β-phase ZrF$_4$(100) with a single added ZrF$_4$ unit, reaction Zr(CF3COO)3* + F* + CF3COOH(g) → Zr(CF3COO)4* + HF(g) at the added Zr atom (originally bonded to 6 F), 1.54 nm² cell
functional: RPBE//r2SCAN+rVV10
remark: not checked against measurements; a state may be metastable
ΔE of ligand uptake: 0.74 eV

SiO$_2$ on unstrained Si$_{0.25}$Ge$_{0.75}$(001), Ge dangling bond (backed by two Ge and one Si) with added F (charge 0; 0.2 Å into the amorphous SiO2 from the interface; nearest its centre are F at 0.9 Å, Ge at 0.9 Å and Si at 2.8 Å) in a stack
functional: PBEsol on HSE06 geometries
remark: atoms' shifts narrowly missed their lab check; one small model of the interface; the alloy is an ordered stand-in
defect-induced initial-state ΔE$_B$(O 1s) for one atom at a distance of 3.5 Å from the defect center: -0.14 eV
defect-induced initial-state ΔE$_B$(O 1s) for one atom at a distance of 3.7 Å from the defect center: -0.03 eV
mean defect-induced chemical shift of the oxygen 1s binding energy (initial state, 2 atoms at 3.8 Å from the defect centre): 0.04 eV
defect-induced initial-state ΔE$_B$(Si 2p) for one atom at a distance of 3.8 Å from the defect center: -0.07 eV
defect-induced initial-state ΔE$_B$(Si 2p) for one atom at a distance of 3.9 Å from the defect center: 0.00 eV
defect-induced initial-state ΔE$_B$(O 1s) for one atom at a distance of 4.0 Å from the defect center: -0.03 eV

cubic BAs in F-43m, Ta migration by the interstitial mechanism, path: the lowest for long-range travel, charge +1
functional: hybrid DFT (HSE06)
remark: not checked against measurements
lowest principal value of the elastic dipole difference, saddle point minus orientation-averaged ground state (positive = expansive): -10.2 eV
second-largest eigenvalue of the migration dipole tensor P$_{sad}$ − ⟨P$_{gs}$⟩, ground state averaged over its orientations, positive sign for dilation: 0.8 eV
largest eigenvalue of ΔP$_{ij}$ = P$_{ij}$(saddle) − ⟨P$_{ij}$(ground state)⟩ averaged over orientations (positive for lattice expansion): 19.2 eV

(101)-oriented α-cristobalite SiO$_2$ with a single-silanol surface concentration of 4.9 × 10¹⁴ cm⁻², C atom (in C4H11O2Si; bonded to 2 H, O and C; one of 2 alike) of the adsorbed product of the step O-Si(OEt)3* → O-SiH(OEt)2* + MeCH=O (earlier: Si(OEt)4 binds at O-H and loses OEt as EtOH), coverage 0.61 per nm²
functional: r2SCAN ΔSCF on r2SCAN+rVV10 geometries
remark: not checked against measurements; the product may have lower forms
C 1s CLS relative to the free Si(OEt)4 molecule, C bound to 2 H, O and C: 0.37 eV
initial-state part of the C 1s shift (relative to C bonded to 2 H, O and C in gaseous Si(OEt)4): 0.95 eV
final-state (screening) part of the C 1s shift (relative to C bonded to 2 H, O and C in gaseous Si(OEt)4): -0.58 eV

Ga$_2$O$_3$ in the amorphous phase, O atom (bonded to 3 Ga; 2.06 Å from the defect) at an O vacancy (charge +2; the missing O was bonded to 3 Ga; nearest metals Ga at 1.6 Å, Ga at 2.5 Å, Ga at 2.7 Å, Ga at 3.2 Å and Ga at 3.3 Å)
functional: HSE06 on r2SCAN geometries
remark: such values missed their lab check; a learned potential made the glass
¹⁷O quadrupole coupling constant (C_Q): 6.10 MHz

cubic Y2O3 in Ia-3, vacancy of O next to a vacancy of Y, charge -2, spin 1/2, on the Y site with 6 O at a mean 2.28 Å, about C1 symmetry, nucleus: O with 4 Y at 2.22 to 2.34 Å, 4.29 Å from the atom with the most spin
functional: DD-PBE0 on HSE06 geometries
remark: the sign means little, as η is near 1
electric quadrupole interaction constant eQV_zz/h of O-17: 0.76 MHz

SiH$_2$I$_2$* → SiH$_2$I* + I* on the Si-terminated Mo$_3$Si(110) surface with 3.7 PF$_3$/nm² preadsorbed, 1.35 nm² cell
functional: harmonic transition-state theory on r2SCAN+rVV10//rev-vdW-DF2
remark: the same calculation in rev-vdW-DF2 missed its lab check on clean surfaces' barriers; the layer rearranges into a higher form than its reference, and a lower one may exist; only an estimate, as no saddle converged
log10 k$_{fwd}$ (s⁻¹) at 200 °C: 11.6
log10 k$_{fwd}$ (s⁻¹) at 300 °C: 11.7
log10 k$_{fwd}$ (s⁻¹) at 400 °C: 11.8
log10(k$_{rev}$/s⁻¹) at 300 °C, per site at unit coverages: 5.4
decadic logarithm of the reactive sticking coefficient at 300 °C in the absence of blocking by the layer: 0.0

NiSi in Pnma, substrate-free layer, 1.28 nm thick, parallel to the (100) plane, 20 atomic layers, both faces Si-terminated and cut 0.87 Å above the next Ni layer, with 5.4 H atoms/nm² adsorbed in an ordered layer on the top face, 300 K, current along [010]
functional: RPBE on rescaled r2SCAN geometries
remark: not checked against measurements
ballistic electrical conductance per unit width with a rigid -0.2 eV shift of the Fermi level: 8.61 G₀/nm
ballistic electrical conductance per unit width with a rigid -0.1 eV shift of the Fermi level: 7.83 G₀/nm
ballistic electrical conductance per unit width with a rigid +0.1 eV shift of the Fermi level: 8.38 G₀/nm
ballistic electrical conductance per unit width with a rigid +0.2 eV shift of the Fermi level: 8.38 G₀/nm

amorphous oxide with a metal composition of In:Ga:Zn = 3:1:2, In atom (bonded to 4 O; to 5 O without the defect; 2.46 Å from the defect) at an O vacancy with one H 3.3 Å away (charge -1; as H on metal; the missing O was bonded to 3 In and 1 Zn; the metals nearest to the vacant site are In at 1.7 Å, In at 2.1 Å, In at 2.5 Å, In at 2.7 Å and Zn at 3.7 Å)
functional: DFT (r2SCAN)
remark: such values missed their lab check, which had only other elements; a learned potential made the glass; it may ionize in a larger cell; metals trap two of the electrons, and in HSE06 such forms are almost never as stable as charge +1
QCC C_Q for In-115: -292 MHz
quadrupolar asymmetry parameter η$_Q$: 0.81

Si$_3$H$_8$ adsorbate on tetragonal MoSi$_2$(112) (Si termination) precovered with (CH$_3$)$_3$CN at 2.4 nm⁻², 1.65 nm² cell
functional: optB88-vdW//rev-vdW-DF2
remark: the same calculation in rev-vdW-DF2 missed its lab check on clean surfaces; the clean surface's cell may differ in width
shift in adsorption energy vs. the clean surface (positive if weaker): 0.08 eV

H/Si(100)-(2×1) (1 ML, one H per dimer atom), F atom (bonded to Si of the surface; one of 2 alike) of reacted SF4 (split into F2S (on Si) and 2 × F (on Si)), coverage 0.85 per nm²
functional: PBEsol ΔSCF on r2SCAN+rVV10 geometries
remark: not checked against measurements; other products may be lower
ΔBE F 1s vs. gaseous SF$_4$ reference averaged over 4 F atoms bonded to S: -3.70 eV

t-Hf$_{0.5}$Zr$_{0.5}$O$_2$ (100) slab in vacuum (P42/nmc, 8 cation layers), indexed on a 3.6 × 3.6 × 5.2 Å cell, Hf and Zr in alternate planes, with 1 HCl taken up on each face per 37 Å² cell
functional: LDA on r2SCAN+rVV10 geometries
remark: not checked against measurements; the bare film is only metastable
E$_{ads}$ per HCl on the clean slab (negative if exothermic): -2.922 eV